yttrium aluminum nitride (YAl₃N₄) (Cm), Re(Y), chemically ordered alloy / HSE06 / d_min(Re–N), q = +4 1.79 Å / magnitude of the Re displacement from its lattice site for defect charge +4 0.04 Å / d_min(Re–N), q = +3 1.83 Å / magnitude of the Re displacement from its lattice site for defect charge +3 0.03 Å / d_min(Re–N), q = +2 1.90 Å / magnitude of the Re displacement from its lattice site for defect charge +2 0.12 Å